First-principles data

At the transition-state theory on CCSD(T)//PBE0-D3(BJ) level, the gas-phase reaction Pt(acac)2 + H2 → PtH(acac) + Hacac (acac: acetylacetonato) (remark: not checked against measurements; the saddle lies below the separated products; oxidative addition wasn't searched) shows a log10 of the rate per molecule in s⁻¹ under 100 Pa of the co-reactant (200 °C) of -10.5, a log10 of the rate per molecule in s⁻¹ under 100 Pa of the co-reactant (300 °C) of -7.6 and a log10 of the rate per molecule in s⁻¹ under 100 Pa of the co-reactant (400 °C) of -5.6. At the transition-state theory on ωB97M-V//PBE0-D3(BJ) level, the gas-phase reaction InMe2(dmp) + NH3 → InMe2(NH2) + NMe2Pr (dmp: 3-dimethylaminopropyl) (remark: not checked against measurements; the barrier from the reactants' complex may be much higher) shows a log10 of the rate per molecule in s⁻¹ under 100 Pa of the co-reactant (200 °C) of -10.4, a log10 of the rate per molecule in s⁻¹ under 100 Pa of the co-reactant (300 °C) of -8.2 and a log10 of the rate per molecule in s⁻¹ under 100 Pa of the co-reactant (400 °C) of -6.6. At the transition-state theory on PBE0-D3(BJ) level, the gas-phase reaction Zr(NMe2)4 + HF → ZrF(NMe2)3 + HNMe2 (remark: not checked against measurements; the reactants first form a complex; the barrier from the reactants' complex may be much higher) shows a log10 of the rate per molecule in s⁻¹ under 100 Pa of the co-reactant (400 °C) of 6.4. At the transition-state theory on r2SCAN-D4//ωB97M-V level, the gas-phase reaction Cu(thd)2 + HF → CuF(thd) + Hthd (thd: 2,2,6,6-tetramethyl-3,5-heptanedionato) (remark: not checked against measurements; the saddle lies below the separated products; the barrier from the reactants' complex may be much higher) shows a log10 of the rate per molecule in s⁻¹ under 100 Pa of the co-reactant (200 °C) of 2.2, a log10 of the rate per molecule in s⁻¹ under 100 Pa of the co-reactant (300 °C) of 2.6 and a log10 of the rate per molecule in s⁻¹ under 100 Pa of the co-reactant (400 °C) of 2.7. At the transition-state theory on r2SCAN-D4//PBE0-D3(BJ) level, the gas-phase reaction Mn(MeCp)(CO)3 + NH3 → Mn(NH2)(CO)3 + MeCpH (remark: not checked against measurements; the saddle lies below the separated products; the barrier from the reactants' complex may be much higher) shows a log10 of the rate per molecule in s⁻¹ under 100 Pa of the co-reactant (200 °C) of -20.6, a log10 of the rate per molecule in s⁻¹ under 100 Pa of the co-reactant (300 °C) of -16.5 and a log10 of the rate per molecule in s⁻¹ under 100 Pa of the co-reactant (400 °C) of -13.7. According to transition-state theory on PBE0-D3(BJ), the gas-phase reaction Mo(iPrCp)2H2 + NH3 → Mo(iPrCp)H2(NH2) + iPrCpH (remark: not checked against measurements; the saddle lies below the separated products; the functionals disagree widely; the barrier from the reactants' complex may be much higher) has a log10 of the rate per molecule in s⁻¹ under 100 Pa of the co-reactant (200 °C) of -19.3, a log10 of the rate per molecule in s⁻¹ under 100 Pa of the co-reactant (300 °C) of -15.6 and a log10 of the rate per molecule in s⁻¹ under 100 Pa of the co-reactant (400 °C) of -13.0. At the transition-state theory on CCSD(T)//PBE0-D3(BJ) level, the gas-phase reaction Pt(dmap)2 + H2O → Pt(OH)(dmap) + Hdmap (dmap: 1-dimethylamino-2-propoxo) (remark: not checked against measurements; the saddle lies below the separated products; the barrier from the reactants' complex may be much higher) shows a log10 of the rate per molecule in s⁻¹ under 100 Pa of the co-reactant (200 °C) of -11.6, a log10 of the rate per molecule in s⁻¹ under 100 Pa of the co-reactant (300 °C) of -7.8 and a log10 of the rate per molecule in s⁻¹ under 100 Pa of the co-reactant (400 °C) of -5.7. According to transition-state theory on ωB97M(2)//PBE0-D3(BJ), the gas-phase reaction SiF4 + NH3 → SiF3(NH2) + HF (remark: not checked against measurements; the barrier from the reactants' complex may be much higher) has a log10 of the rate per molecule in s⁻¹ under 100 Pa of the co-reactant (200 °C) of -9.1, a log10 of the rate per molecule in s⁻¹ under 100 Pa of the co-reactant (300 °C) of -6.9 and a log10 of the rate per molecule in s⁻¹ under 100 Pa of the co-reactant (400 °C) of -5.4.